tetragonal BiLiF4 (space group I41/amd, tetragonal) by SevenNet-l3i5 (machine-learned potential) (remark: without LO-TO splitting) -> highest zone-center phonon frequency 415 cm⁻¹